DD-PBE0 on HSE06 geometries predicts that a C atom occupying an O lattice site adjacent to a Zr atom occupying a Hf lattice site in monoclinic hafnium dioxide (charge +1, spin 1/2, on the O site with 3 Hf at a mean 2.08 Å, about C1 symmetry, nucleus: Hf with 6 O at 2.07 to 2.25 Å and 1 C at 2.21 Å, 2.21 Å from the atom with the most spin) (remark: the isotropic part lacks core polarization) has a Hf-177 isotropic HFCC of -12.8 MHz and an axial part (A∥ − A_iso)/2 of the ¹⁷⁷Hf hyperfine tensor of 1.67 MHz. PBEsol predicts that a lone Pt atom adsorbed on Mo(110) with both in-plane lattice constants expanded by 1.5% (remark: the same calculation in r2SCAN+rVV10 missed its lab check on metal adatoms) has an adsorption energy relative to the free atom (negative = bound) of -6.946 eV. HSE06 predicts that Mg on Hf's site near the interface of monoclinic HfO2(001) on amorphous SiO2 (depth 1.2 Å into m-HfO2 measured from interface 2, 7 O neighbours) (remark: one site in one model) has a total spin magnetization in charge state 0 of 0.00 μ_B, a Mg–O bond length, the shortest bond of the Mg atom, in charge state 0 of 1.914 angstrom and an intrinsic atomic orbital (IAO) partial charge of Mg in charge state 0 of 1.64 e. HSE06 predicts that a C atom occupying an O lattice site adjacent to an Y atom occupying an Al lattice site in corundum (aluminium oxide) (lowest-energy configuration for each charge state) (remark: the supercell may bias an open shell's anisotropy; not checked against measurements) has a lowest principal value of the force dipole tensor at defect charge q = 0 (positive when it dilates the crystal) of 21.8 eV, a second-largest principal component of the elastic dipole tensor for charge state 0 (positive if the defect expands the lattice) of 28.4 eV and a largest principal value of the elastic dipole tensor in charge state 0 (positive for lattice expansion) of 37.7 eV. r2SCAN predicts that an O atom (bonded to 2 Ga and 1 Zn at 1.81 to 2.01 Å) in amorphous Ga-Zn oxide (Ga:Zn = 2:1) (defect-free, quenched sample 3) (remark: such values missed their lab check; a learned potential made the glass) has a ¹⁷O C_Q of 5.57 MHz and a ηQ of 0.38. HSE06 on r2SCAN geometries gives an O atom (neighbours In at 2.13 Å (which has 6 O), In at 2.17 Å (5 O), In at 2.19 Å (5 O), In at 2.27 Å (6 O); 3.29 Å from the defect) at an O vacancy with one H 3.2 Å away (charge 0; as H on metal; the missing O was bonded to 4 In; the metals nearest to the vacant site are In at 1.9 Å, In at 2.0 Å, In at 2.4 Å, In at 3.8 Å and In at 3.8 Å) in amorphous In-Ga mixed oxide with a molar In-to-Ga ratio of 3:1 (remark: not checked against measurements; a learned potential made the glass; it may ionize in a larger cell; this form is never the stable one in HSE06) a contact hyperfine parameter for O-17 of -55.1 MHz, a ¹⁷O hyperfine tensor eigenvalue closest to zero of -47.7 MHz, an oxygen-17 principal hyperfine parameter A of intermediate magnitude of -47.9 MHz and a ¹⁷O hyperfine coupling Azz (largest-magnitude principal value) of -69.8 MHz. r2SCAN gives the bound N–vacancy pair, with the vacancy on the W site, in tungsten monocarbide in P-6m2 (N at W vacancy, 5 W and 1 C neighbours, host C displaced off lattice sites, vacancy formation included, N2 gas and elemental W references) (remark: not checked against measurements) a solution energy without ZPE correction of 5.86 eV and a dissolution energy including zero-point vibrational energy of 5.89 eV. r2SCAN predicts that Al3Sc in Pm-3m (L12 structure, in tension along [211], other stresses relaxed) (remark: not checked against measurements; in r2SCAN an instability sets in before the peak) has a critical engineering strain εc at peak tensile stress of 22.5 %. ωB97M-V/C-PCM//B3LYP-D4 with no outer waters and a literature proton hydration energy gives the dissociation of aqueous [Pt(C6H5N3)(H2O)3]²⁺ into [Pt(C6H5N3)(OH)(H2O)2]⁺ and H⁺ (ligand, in any protonation state: benzotriazole) (remark: the same calculation in ωB97M-V/SMD missed its lab check) a dissociation constant (pKa, 25 °C) of -6.4. r2SCAN+rVV10 gives an isolated slab with 3 metal-atom layers built from bulk P42/nmc Hf0.5Zr0.5O2 in the (101) orientation (hkl for a 3.6 × 3.6 × 5.2 Å cell, Hf/Zr planes alternating, 4 × (O → 2 F) per face per 45 Å²) (remark: not checked against measurements; it may have no barrier to the lower form; only metastable) an average bond distance in metal layer 1 counting from the face with the higher vacuum energy of 2.084 angstrom, an average bond distance in metal layer 2 counting from the face with the higher vacuum energy of 2.174 angstrom and an average bond distance in metal layer 3 counting from the face with the higher vacuum energy of 2.078 angstrom. RPBE//rev-vdW-DF2 predicts that SiH2Cl2* → SiHCl2* + H*, Ni/Si-terminated NiSi(111), 0.6 iPr-dad nm⁻² precoverage (1.54 nm² cell, iPr-dad: 1,4-diisopropyl-1,4-diazabutadiene) (remark: not checked against measurements) has a reaction energy relative to isolated adsorbed species, without coadsorbate interactions of -1.12 eV. r2SCAN+rVV10 predicts that an MFM capacitor at V = 0 (film: Pca21 Hf0.5Zr0.5O2 (001), both electrodes: RuO2 (100) with O termination) (8 cation planes thick, ordered alloy, rutile RuO2 strained to fit the film, abrupt single-domain model, polarization counted from cubic fluorite, with 1/2 O removed for each outermost cation at its top interface, polarized away from the top interface, at the interface that the polarization points away from) (remark: not checked against measurements; the film reconstructed here) has an areal density of Hf(film)–Ru(electrode) contacts of 7.6 per nm², a minimum distance between Hf in the film and Ru in the electrode of 3.02 angstrom and an average Hf(film)–Ru(electrode) contact distance of 3.34 angstrom. RPBE//r2SCAN+rVV10 gives the reaction SiH2Cl* + H* → SiH2* + HCl(g) (elimination from an adsorbed fragment; the group's Cl leaves with the other site's H) at the two atoms of one dimer (Ge-SiH2Cl and Ge-H) on otherwise H-covered Si(001)-2×1 (2.36 nm² cell) (remark: not checked against measurements; a lower path may exist) a reaction barrier, largest energy increase from a minimum to a saddle of 2.66 eV. PBEsol + non-self-consistent spin-orbit coupling on rescaled r2SCAN geometries gives a free-standing (100) slab, 0.56 nm thick, of palladium monosilicide in Pnma ([001] transport at 300 K, 8 atomic layers, two Si-terminated surfaces with an as-cut outer Si–Pd interlayer distance of 0.97 Å) (remark: not checked against measurements) a ballistic conductance per unit width of 3.16 G₀/nm, a Sharvin conductance per unit cross section GSh/A of 0.441 ×10¹⁵ S/m², a ballistic conductance per unit area normalised by its bulk value of 0.954 and a bulk-normalized conductivity (CRTA, same τ as bulk) of 0.420. r2SCAN gives vacancy-assisted Pd migration in zirconium disilicide in Cmcm (Zr-site substitution with a V_Zr partner, c < a < b setting) (remark: this method missed its lab check) an activation energy for diffusion with a frozen-in vacancy concentration of 3.53 eV. HSE06 predicts that an In atom occupying a Sn lattice site adjacent to an In atom occupying a Sn lattice site in rutile stannic oxide in P4_2/mnm (charge 0, spin 1, about Cs symmetry, nucleus: Sn with 6 O at 2.05 to 2.08 Å, 7.4 Å from the atom with the most spin, mean of 2 alike) has a local spin population from Voronoi analysis of 0.000 electrons and a d contribution to the site's PAW-sphere spin magnetisation of 0.001 electrons.